First-principles data

We ran PBE0-D3(BJ)/SMD//B3LYP-D4 on H3PO4-mediated Si–N bond cleavage in the Si(OH)3-NHSiH3 cluster model of SiN_x in water (no additional explicit H2O molecules, 1 mol/L etchant, associative route) (remark: this method missed its lab check) and found that its Gibbs energy of the reactant complex relative to the separated reactants (25 °C) is 9.2 kJ/mol, its Gibbs energy of the first transition state relative to the separated reactants (Si-O forms, 25 °C) is 26.3 kJ/mol, its Gibbs energy of the intermediate relative to the separated reactants (adduct, 25 °C) is -5.9 kJ/mol, its Gibbs energy of the second transition state relative to the separated reactants (Si-N breaks, 25 °C) is 6.4 kJ/mol and its Gibbs energy of the product complex relative to the separated reactants (25 °C) is -50.7 kJ/mol.
We ran LC-ωPBE-D3(BJ)/SMD//B3LYP-D4 on the Al-As bond-breaking step in wet etching of AlAs (modeled by the Al(OH)2(H2O)-AsH2 cluster) by liquid water (hydrolyzed in pure water, 3 more waters included explicitly) (remark: this method missed its lab check; includes the metal's uptake of water; the metal may hold too few waters) and found that its Gibbs energy of the reactant complex relative to the separated reactants (25 °C) is -14.3 kJ/mol, its Gibbs energy of the first transition state relative to the separated reactants (Al-As breaks, 25 °C) is 30.5 kJ/mol, its Gibbs energy of the intermediate relative to the separated reactants (with the bond broken and no new group other than water on the metal, 25 °C) is 12.4 kJ/mol and its Gibbs energy of the product complex relative to the separated reactants (25 °C) is -77.8 kJ/mol.
When attack by two HF(aq) on the SiN_x model cluster Si(OH)2F-NHSiH3 with rupture of the Si–N bond (associative mechanism, 3 additional explicit waters, preformed etchant complex at 1 mol/L) is calculated with r2SCAN-D4/SMD//B3LYP-D4 (remark: this method missed its lab check), the Gibbs energy of the reactant complex relative to the separated reactants (25 °C) is 13.9 kJ/mol, the Gibbs energy of the first transition state relative to the separated reactants (Si-F forms, 25 °C) is 38.0 kJ/mol, the Gibbs energy of the intermediate relative to the separated reactants (adduct, 25 °C) is -16.4 kJ/mol, the Gibbs energy of the second transition state relative to the separated reactants (Si-N breaks, 25 °C) is -6.6 kJ/mol and the Gibbs energy of the product complex relative to the separated reactants (25 °C) is -64.7 kJ/mol.
We ran PBE0-D3(BJ)/SMD//B3LYP-D4 on NH3-assisted hydrolysis of the Si-O bond in Si(OH)3-OB(OH)2 (a borosilicate glass cluster model) in aqueous solution (extra explicit waters: 3, etchant: 1 M, mechanism: associative) (remark: this method missed its lab check) and found that its Gibbs energy of the reactant complex relative to the separated reactants (25 °C) is 0.3 kJ/mol, its Gibbs energy of the first transition state relative to the separated reactants (Si-O forms and H transfer, 25 °C) is 46.7 kJ/mol, its Gibbs energy of the intermediate relative to the separated reactants (adduct, 25 °C) is 28.2 kJ/mol, its Gibbs energy of the second transition state relative to the separated reactants (Si-O breaks, 25 °C) is 50.2 kJ/mol and its Gibbs energy of the product complex relative to the separated reactants (25 °C) is 4.6 kJ/mol.
When the wet chemical oxidation of the Cd-S bond in CdS (cluster model Cd(OH)(H2O)2-SH) by aqueous Br2 (stepwise oxidation mechanism, 3 additional explicit waters, etchant concentration 1 mol/L) is calculated with r2SCAN-D4/SMD//B3LYP-D4 (remark: this method missed its lab check; includes the metal's uptake of water; the metal may hold too few waters), the Gibbs energy of the reactant complex relative to the separated reactants (25 °C) is -6.2 kJ/mol, the Gibbs energy of the first intermediate relative to the separated reactants (with the bond whole and no new group other than water on the metal, 25 °C) is -62.5 kJ/mol, the Gibbs energy of the second transition state relative to the separated reactants (Br-Br breaks and 2 H transfers, 25 °C) is -58.8 kJ/mol, the Gibbs energy of the second intermediate relative to the separated reactants (with the bond whole and no new group other than water on the metal after the oxidant has split, 25 °C) is -149.7 kJ/mol, the Gibbs energy of the third transition state relative to the separated reactants (Cd-Br forms, 25 °C) is -145.1 kJ/mol and the Gibbs energy of the third intermediate relative to the separated reactants (with the bond whole and a new group other than water on the metal after the oxidant has split, 25 °C) is -167.2 kJ/mol.
When Si–N bond cleavage by F⁻ in the silicon nitride cluster model SiF3-NHSi(NH2)3 in aqueous solution (extra explicit waters: 3, etchant: 1 M, mechanism: associative) is calculated with ωB97M-V/SMD//B3LYP-D4 (remark: this method missed its lab check), the Gibbs energy of the reactant complex relative to the separated reactants (25 °C) is 23.5 kJ/mol, the Gibbs energy of the first transition state relative to the separated reactants (Si-F forms, 25 °C) is 43.1 kJ/mol, the Gibbs energy of the first intermediate relative to the separated reactants (adduct, 25 °C) is -21.9 kJ/mol, the Gibbs energy of the second transition state relative to the separated reactants (Si-O forms, 25 °C) is 15.5 kJ/mol, the Gibbs energy of the second intermediate relative to the separated reactants (adduct, 25 °C) is 10.9 kJ/mol and the Gibbs energy of the third transition state relative to the separated reactants (H transfer, 25 °C) is 13.6 kJ/mol.
When the aqueous cleavage of the Ge-Si bond of GeH(SiH3)2-SiH3 (a cluster model of SiGe) by HF2⁻ with NH4⁺ (3 further explicit waters, etchant at 1 mol/L, its parts already together, direct path with no adduct) is calculated with ωB97M-V/C-PCM//B3LYP-D4 (remark: this method missed its lab check), the Gibbs energy of the reactant complex relative to the separated reactants (25 °C) is 37.9 kJ/mol, the Gibbs energy of the transition state relative to the separated reactants (Ge-F forms, Ge-Si breaks and H transfer, 25 °C) is 182.1 kJ/mol and the Gibbs energy of the product complex relative to the separated reactants (25 °C) is 33.4 kJ/mol.
When the aqueous-phase reaction of H2O with GeH2(GeH3)-GeH3 (Ge cluster model) that breaks the Ge-Ge bond (microsolvated by 6 additional waters, in pure water, direct adduct-free channel) is calculated with ωB97M-V/SMD//B3LYP-D4 (remark: this method missed its lab check), the Gibbs energy of the reactant complex relative to the separated reactants (25 °C) is 18.6 kJ/mol, the Gibbs energy of the intermediate relative to the separated reactants (with the bond broken and a new group on the center, 25 °C) is 158.6 kJ/mol and the Gibbs energy of the product complex relative to the separated reactants (25 °C) is 39.3 kJ/mol.
We ran ωB97M-V/C-PCM//B3LYP-D4 on the oxidation of the Si–Ge bond in the SiGe cluster model SiH(OH)2-GeH3 by ClO⁻ in water (stepwise oxidation mechanism, 3 additional explicit waters, etchant concentration 1 mol/L) (remark: this method missed its lab check) and found that its Gibbs energy of the reactant complex relative to the separated reactants (25 °C) is 8.7 kJ/mol, its Gibbs energy of the first transition state relative to the separated reactants (Si-O forms, 25 °C) is 28.5 kJ/mol, its Gibbs energy of the intermediate relative to the separated reactants (adduct, 25 °C) is 22.8 kJ/mol, its Gibbs energy of the second transition state relative to the separated reactants (Ge-O forms, Si-Ge breaks and O-Cl breaks, 25 °C) is 34.1 kJ/mol and its Gibbs energy of the product complex relative to the separated reactants (25 °C) is -452.5 kJ/mol.
When the Si(OH)F2-OSi(OH)3 + OH⁻ + N(CH3)4⁺ reaction (aqueous, Si-O cleavage, SiO2 cluster model) (associative mechanism, 3 additional explicit waters, preformed etchant complex at 1 mol/L) is calculated with ωB97M-V/C-PCM//B3LYP-D4 (remark: this method missed its lab check), the Gibbs energy of the reactant complex relative to the separated reactants (25 °C) is -63.1 kJ/mol, the Gibbs energy of the first intermediate relative to the separated reactants (adduct, 25 °C) is -24.1 kJ/mol, the Gibbs energy of the second transition state relative to the separated reactants (2 H transfers, 25 °C) is -23.8 kJ/mol, the Gibbs energy of the second intermediate relative to the separated reactants (adduct, 25 °C) is -94.4 kJ/mol, the Gibbs energy of the third transition state relative to the separated reactants (Si-O breaks, 25 °C) is -24.8 kJ/mol and the Gibbs energy of the product complex relative to the separated reactants (25 °C) is -52.5 kJ/mol.
When Si-Si bond cleavage in SiH(OH)2-SiH3 (a cluster model of silicon) by NH2O⁻ in aqueous solution (extra explicit waters: 3, etchant: 1 M, mechanism: associative) is calculated with r2SCAN-D4/SMD//B3LYP-D4 (remark: this method missed its lab check), the Gibbs energy of the reactant complex relative to the separated reactants (25 °C) is -31.9 kJ/mol, the Gibbs energy of the first transition state relative to the separated reactants (Si-O forms, 25 °C) is 1.8 kJ/mol, the Gibbs energy of the first intermediate relative to the separated reactants (adduct, 25 °C) is -6.4 kJ/mol, the Gibbs energy of the second transition state relative to the separated reactants (Si-Si breaks, 25 °C) is 9.9 kJ/mol, the Gibbs energy of the second intermediate relative to the separated reactants (with the bond broken and a new group on the center, 25 °C) is -17.6 kJ/mol and the Gibbs energy of the third transition state relative to the separated reactants (H transfer, 25 °C) is -24.3 kJ/mol.
When the aqueous cleavage of the Si-Si bond of Si(OH)3-Si(OH)3 (a cluster model of silicon) by water (associative reaction in pure water with 3 more waters included explicitly) is calculated with ωB97M-V/C-PCM//B3LYP-D4 (remark: this method missed its lab check), the Gibbs energy of the reactant complex relative to the separated reactants (25 °C) is 9.0 kJ/mol, the Gibbs energy of the first intermediate relative to the separated reactants (adduct, 25 °C) is 92.1 kJ/mol, the Gibbs energy of the second transition state relative to the separated reactants (Si-Si breaks, 25 °C) is 115.9 kJ/mol, the Gibbs energy of the second intermediate relative to the separated reactants (with the bond broken and a new group on the center, 25 °C) is 61.3 kJ/mol, the Gibbs energy of the third transition state relative to the separated reactants (3 H transfers, 25 °C) is 93.9 kJ/mol and the Gibbs energy of the product complex relative to the separated reactants (25 °C) is -130.6 kJ/mol.
When the aqueous cleavage of the Ge-O bond of Ge(OH)3-OSiH3 (a cluster model of SiGe's oxide) by acid hydrolysis with H3O⁺ (no further explicit waters, etchant at 1 mol/L, associative path) is calculated with r2SCAN-D4/SMD//B3LYP-D4 (remark: this method missed its lab check; with so few waters the separated reactants lie too high, so the etchant seems too reactive), the Gibbs energy of the reactant complex relative to the separated reactants (25 °C) is -5.8 kJ/mol, the Gibbs energy of the first transition state relative to the separated reactants (Ge-O forms and H transfer, 25 °C) is 52.8 kJ/mol, the Gibbs energy of the intermediate relative to the separated reactants (adduct, 25 °C) is 12.6 kJ/mol and the Gibbs energy of the product complex relative to the separated reactants (25 °C) is 15.0 kJ/mol.
We ran ωB97M-V/C-PCM//B3LYP-D4 on the Ga-N bond-breaking step in wet etching of GaN (modeled by the GaF2(H2O)-NHGa(OH)2(H2O) cluster) by liquid water (hydrolyzed in pure water, 3 more waters included explicitly) (remark: this method missed its lab check; includes the metal's uptake of water; the metal may hold too few waters; forms with a further bridge, which can be much lower, were left out) and found that its Gibbs energy of the reactant complex relative to the separated reactants (25 °C) is -8.2 kJ/mol, its Gibbs energy of the transition state relative to the separated reactants (Ga-N breaks, 25 °C) is 32.7 kJ/mol and its Gibbs energy of the product complex relative to the separated reactants (25 °C) is -23.2 kJ/mol.
We ran PBE0-D3(BJ)/SMD//B3LYP-D4 on the combined attack of HF and H3O⁺ on a GeH(SiH3)2-SiH3 cluster representing SiGe with Ge–Si bond rupture in aqueous medium (dissociative (D) path, 3 added explicit waters, 1 M preassembled etchant) (remark: this method missed its lab check) and found that its Gibbs energy of the reactant complex relative to the separated reactants (25 °C) is 29.3 kJ/mol, its Gibbs energy of the first transition state relative to the separated reactants (Ge-Si breaks and 2 H transfers, 25 °C) is 187.2 kJ/mol, its Gibbs energy of the intermediate relative to the separated reactants (with the bond broken and nothing in its place, 25 °C) is 156.4 kJ/mol, its Gibbs energy of the second transition state relative to the separated reactants (Ge-F forms, 25 °C) is 164.8 kJ/mol and its Gibbs energy of the product complex relative to the separated reactants (25 °C) is 45.7 kJ/mol.
When the aqueous cleavage of the Ge-O bond of Ge(GeH3)3-OGeH3 (a cluster model of germanium's native oxide) by acid hydrolysis with H3O⁺ (extra explicit waters: 3, etchant: 1 M, mechanism: associative) is calculated with ωB97M-V/C-PCM//B3LYP-D4 (remark: this method missed its lab check), the Gibbs energy of the reactant complex relative to the separated reactants (25 °C) is 42.1 kJ/mol, the Gibbs energy of the intermediate relative to the separated reactants (adduct, 25 °C) is 27.6 kJ/mol, the Gibbs energy of the second transition state relative to the separated reactants (Ge-O breaks and H transfer, 25 °C) is 34.9 kJ/mol and the Gibbs energy of the product complex relative to the separated reactants (25 °C) is 35.3 kJ/mol.